Computed values

## Au4 Cu5 Ti1 (C2/m)
DFT-LDA results
D(E) averaged from about 0.4 eV below to about 0.4 eV above EF: 0.395 states/eV per atom

## Ca2Cu3Zn (Fmmm), neutral Zn vacancy, 36-atom cell
r²SCAN results
D(E) averaged from about 0.4 eV below to about 0.4 eV above EF: 0.438 states/eV per atom

## Cu1 F3 (C2/m), isolated sheet, number of layers: 2
r2SCAN+D3(BJ) results
total magnetic moment per atom: 0.50 Bohr magnetons per atom

## PdNi3B2 (Fmm2), (110) surface, 7.5 Å film
r²SCAN results
computed band gap: 0.00 eV

## 2H-YCuO₂, Cd-for-Cu substitution, 1 out of 8
AK13 results
net magnetic moment of the simulation cell (spin only): 1 μ_B
maximum atom-resolved spin moment: 0.218 μ_B

## TiNbV (P4/nmm), (110) surface, 4.5 Å film
r2SCAN+rVV10 results
surface formation energy: 2.38 J/m^2

## Al4 Co1 Pt2 (R-3m)
GGA-PBEsol results
C33: 283.3 GPa
C44: 82.03 GPa
Poisson's ratio νH in the Hill approximation: 0.286
longitudinal wave speed cL in a polycrystal: 5.587 km s⁻¹
isotropic aggregate VS: 3.058 km s⁻¹
Debye temperature (elastic): 416.3 K

## Sc6AlN7 (C2/m)
mBEEF results
remark: doubtful: it includes the strain energy of another functional's geometry
formation enthalpy: -1.93 eV per atom